{"formula": "CuInNO", "sg": "No. 26", "xc": "r2SCAN", "E_form [eV per atom]": -0.31}
{"formula": "Mg2ZnCdHf2O8", "sg": "No. 44", "xc": "PBEsol", "E_form [eV per atom]": -2.62}